Calculations on migration of atomic boron into the Ru(10-15) stepped surface (boron at 1.0 atoms per nm², moving from its lowest energy minimum at depths up to 2.15 Å to its lowest at depths of 2.15 to 4.3 Å) with rev-vdW-DF2 (remark: not checked against measurements; not the effective barrier, as the route passes a lower minimum that would trap the atom) yield an energy of the saddle point relative to the starting site, without zero-point energy of 2.36 eV.